Simulation summary

## Sn4SbTe2S (space group #10)
r2SCAN+rVV10 results
N(EF) including spin-orbit coupling: 0.38 per eV per atom

## RuIrCu (space group #129)
r2SCAN results
nearest-neighbour Cu–Cu distance: 2.49 angstrom
first-neighbor distance r(Ru–Ir): 2.63 angstrom

## Y3Si2 (space group P4/mbm)
r2SCAN results
absorption cross section per particle volume (C_abs/V) for a small sphere immersed in water, 400 to 700 nm: 16 μm²/μm³
absorption cross section per particle volume (C_abs/V) for a small sphere immersed in water, 700 to 1350 nm: 5.9 μm²/μm³

## Sc2Pt9Zn (space group #123)
r2SCAN results
bare conduction-electron plasma energy Ep: 4.64 eV
smallest eigenvalue of the unscreened plasma frequency tensor: 3.89 eV
lowest plasmon energy ħω_pl: 20.94 eV
absorptance averaged over the solar spectrum in the opaque limit: 39 %
luminous transmittance of a 10 nm thick film: 12 %
spectral extent of optical hyperbolicity: 0.00 eV

## La3Ir2Sn4 (space group #12)
r2SCAN results
bare conduction-electron plasma energy Ep: 2.58 eV
smallest eigenvalue of the unscreened plasma frequency tensor: 1.86 eV
lowest plasmon energy ħω_pl: 13.50 eV
absorptance averaged over the solar spectrum in the opaque limit: 50 %
luminous transmittance of a 10 nm thick film: 28 %
spectral extent of optical hyperbolicity: 0.00 eV

## Au2CdAt4 (space group #121)
r2SCAN+rVV10 results
effective mass of electrons: 0.07 m_e

## SrCu5Ga7 (space group Imm2)
r2SCAN results
mean Sr Bader volume: 16.8 Å3
mean Cu Bader volume: 13.7 Å3
mean Ga Bader volume: 16.2 Å3

## NaZrVO5 (space group #15)
r2SCAN results
Bader partial charge averaged over Na sites: 0.91 e
Bader partial charge averaged over Zr sites: 2.71 e
Bader partial charge averaged over V sites: 2.29 e
Bader partial charge averaged over O sites: -1.18 e

## Ti6AuSb (space group Pm-3)
r2SCAN results
stiffness matrix element C11: 240 GPa
stiffness matrix element C12: 73.0 GPa
stiffness matrix element C44: 70.2 GPa

## Sr2Eu2SbAsO (space group #107)
r2SCAN+rVV10 results
magnitude of the spin contribution to the europium magnetic moment in the presence of SOC: 6.59 μB
total spin moment M_spin with spin–orbit coupling (SOC): 13.96 μB per formula unit

## Sc3InO (space group #63)
r2SCAN results
CIE 1976 lightness: 79
redness (a*): -4
b* value: 8
chroma (C*ab): 9

## SnTe2 (space group #122)
r2SCAN results
band gap Eg neglecting spin-orbit coupling (r2SCAN): 0.61 eV

## RbLiHfO3 (space group #63)
HSE06 results
calculated band gap Eg: 5.75 eV

## CoInTaSe3 (space group P21/m)
r2SCAN results
net magnetic moment μ: 0.19 μB/atom

## AgZnPdF6 (space group #15)
r2SCAN results
E_form: -1.76 eV atom⁻¹

## Ta6Mo5Pd (space group Immm)
r2SCAN results
N(EF): 0.44 per eV per atom

## RbSb2O4(PO4) (space group #15)
r2SCAN results
energy separation between the two highest valence bands: 0.00 eV

## Cs3Ca2At2Br5 (space group #139)
r2SCAN+rVV10 results
electric field gradient Vzz at Ca: 0.19 ×10²¹ V/m²
electric field gradient asymmetry η at the calcium nucleus: 0.00
abs(CQ) for Ca: 0.187 MHz
Ca NQR frequency ν_NQR (highest line): 0.040 MHz
electric field gradient Vzz at At: 14.7 ×10²¹ V/m²
electric field gradient asymmetry η at the astatine nucleus: 0.00

## CoGa2O4 (space group #91)
r2SCAN+U results
first-neighbor distance r(Ga–O): 1.86 angstrom
first-neighbor distance r(Co–O): 2.07 angstrom

## Sr2Zn3In4Sn (space group #115)
r2SCAN results
N(EF): 0.25 per eV per atom

## AmMg3P3 (space group #194)
r2SCAN results
Am 6d orbital occupancy per atom: 2.2
Am 5f orbital occupancy per atom: 6.5
barycentre of the filled part of the Am 5f band referenced to the Fermi energy: -0.69 eV
P 3p orbital occupancy per atom: 4.5
barycentre of the filled part of the P 3p band referenced to the Fermi energy: -2.09 eV

## AgNb2PS10 (space group #15)
r2SCAN+rVV10 results
sulfur 3p band centre (filled states only, valence band top at zero): -3.69 eV

## La(CN2)Br (space group #11)
r2SCAN shifted to the HSE06 gap results
photon energy at which the direct absorption coefficient reaches 1 μm⁻¹: 4.73 eV
calculated optical absorption onset relative to Eg: 0.19 eV
photon energy at which the direct absorption coefficient reaches 10 μm⁻¹: 4.79 eV
direct contribution to the absorption coefficient at 589 nm: 0.00 per μm
ideal solar cell efficiency η (thickness L = 0.5 μm, direct absorption): 0.0 %

## Cs2CaYbSb2 (space group #115)
r2SCAN+rVV10 results
electron density-of-states effective mass: 0.43 m_e
effective DOS Nc (T = 300 K): 7e+18 per cm³
energy distance from the lowest conduction band to the next: 0.30 eV
energy separation between the two highest valence bands: 0.00 eV